DFT results

* orthorhombic Cu4Te4I (Immm): r2SCAN+rVV10 mean atomic volume 24.3 Å3/atom